First-principles data

Hg1 K1 Na1 Sn1 (space group P2₁/m, no. 11); r2SCAN+rVV10; ΔH_f: -0.28 eV atom⁻¹
Co8 Si4 Ti3 Zn1 (space group Pm3̄m, no. 221); r²SCAN; ΔH_f: -0.57 eV atom⁻¹
In3 O6 Y1 (space group P31m, no. 157); r²SCAN; ΔH_f: -2.30 eV atom⁻¹
Al2 Co6 Y3 (space group Im3̄m, no. 229); r²SCAN; ΔH_f: -0.25 eV atom⁻¹
Al2 Cu1 Si1 Te6 (space group C2, no. 5); r2SCAN+rVV10; ΔH_f: -0.30 eV atom⁻¹
In1 Mg1 N1 (space group R3̄m, no. 166); r²SCAN; ΔH_f: -0.40 eV atom⁻¹
FeIn2Se3S (space group Pc); r2SCAN+rVV10; ΔH_f: -0.55 eV atom⁻¹
Al2 S5 Zr1 (space group I4̄, no. 82); r2SCAN+rVV10; ΔH_f: -1.41 eV atom⁻¹
Ag2 Ge1 Hg2 O5 (space group C2, no. 5); r2SCAN+rVV10; ΔH_f: -0.78 eV atom⁻¹
Hg1 O3 Zn2 (space group P2₁, no. 4); r2SCAN+rVV10; ΔH_f: -1.24 eV atom⁻¹
Mo1 O4 Ra2 (space group Pnma, no. 62); r²SCAN; ΔH_f: -2.45 eV atom⁻¹
Be2 H1 N1 (space group R3̄m, no. 166); SCAN; ΔH_f: -0.79 eV atom⁻¹
Ga2O3 (space group I4/m), no spin; r²SCAN; ΔH_f: -2.02 eV atom⁻¹ [measured: Ga2O3 (β, monoclinic, C2/m): formation enthalpy = -1089.1 kJ/mol]
O3 Ti1 Zr1 (space group P2₁2₁2₁, no. 19); r2SCAN+U; ΔH_f: -3.30 eV atom⁻¹
O4 Ru1 Ti1 (space group I4₁/a, no. 88); r2SCAN+U; ΔH_f: -2.25 eV atom⁻¹
Co5Ge (space group Cmmm); r²SCAN; ΔH_f: 0.03 eV atom⁻¹
Co2 Mg1 O3 (space group Cmmm, no. 65); HSE06; ΔH_f: -1.91 eV atom⁻¹
ordered Ge₀.₆₂₅Si₀.₃₇₅O₂ (space group P3₁21, no. 152); r²SCAN; ΔH_f: -2.22 eV atom⁻¹
BaYCuFeO5 (space group P4/nmm); r2SCAN+U; ΔH_f: -2.48 eV atom⁻¹
In2 Si1 Te5 (space group P1̄, no. 2); r2SCAN+rVV10; ΔH_f: -0.28 eV atom⁻¹
Cr1 Mn2 S6 Sb1 (space group C2/m, no. 12); r2SCAN+U+rVV10; ΔH_f: -0.67 eV atom⁻¹
Fe6 In1 O18 Rh5 (space group P3̄1m, no. 162); r2SCAN+U; ΔH_f: -1.38 eV atom⁻¹
Mn1 Ru1 Tc3 V3 (space group P4mm, no. 99); r2SCAN+rVV10; ΔH_f: -0.35 eV atom⁻¹
Be2 Co2 Cu2 Ga1 Mn1 (space group P4/mmm, no. 123); r²SCAN; ΔH_f: -0.13 eV atom⁻¹
Al2 As1 Au5 Sr1 (space group P2₁/m, no. 11); r²SCAN; ΔH_f: -0.53 eV atom⁻¹
Ge1 Mg1 P3 Sc1 (space group R3m, no. 160); r2SCAN+rVV10; ΔH_f: -0.70 eV atom⁻¹
Co1 Cr1 F7 (space group C2/m, no. 12); HSE06+D3; ΔH_f: -2.36 eV atom⁻¹
SrY2ZnO5 (space group P4/ncc); r²SCAN; ΔH_f: -3.14 eV atom⁻¹
Fe3Ni3Sb4 (space group C2/m); r2SCAN+rVV10; ΔH_f: -0.14 eV atom⁻¹
La4CuP4O (space group Cm); r2SCAN+rVV10; ΔH_f: -1.82 eV atom⁻¹
Pd3B (space group P6322); r²SCAN; ΔH_f: -0.25 eV atom⁻¹
SnWSe5 (space group P1); r2SCAN+rVV10; ΔH_f: -0.42 eV atom⁻¹